Task: estimate the PBE result for GeSiCSn (space group Cm, monoclinic).
Answer: minimum first-shell distance around Si 1.817 Å and longest center-to-vertex distance in the Si coordination polyhedron 1.869 Å

Q: What does PBE give for Si6C5Ge (space group Cm, monoclinic)?
A: The minimum first-shell distance around Si is 1.859 Å and the longest center-to-vertex distance in the Si coordination polyhedron is 2.028 Å.

Task: estimate the PBE result for HfSi2O6 (space group C2, monoclinic).
Answer: minimum first-shell distance around Si 1.628 Å and longest center-to-vertex distance in the Si coordination polyhedron 1.640 Å

Task: estimate the PBEsol result for MoCrSi2 (space group P21, monoclinic).
Answer: minimum first-shell distance around Si 2.318 Å and longest center-to-vertex distance in the Si coordination polyhedron 3.027 Å

Q: What does PBEsol give for Pt7PdGeSi7 (space group Pm, monoclinic)?
A: The minimum first-shell distance around Si is 2.402 Å and the longest center-to-vertex distance in the Si coordination polyhedron is 2.890 Å.

Q: What does PBE give for Ir2PtNiSi4 (space group Pm, monoclinic)?
A: The minimum first-shell distance around Si is 2.366 Å and the longest center-to-vertex distance in the Si coordination polyhedron is 2.815 Å.

Q: What does PBE give for CoNiSi4 (space group C2/m, monoclinic)?
A: The minimum first-shell distance around Si is 2.298 Å and the longest center-to-vertex distance in the Si coordination polyhedron is 2.730 Å.

Q: What does PBE give for Si4GeC3 (space group Cm, monoclinic)?
A: The minimum first-shell distance around Si is 1.902 Å and the longest center-to-vertex distance in the Si coordination polyhedron is 2.119 Å.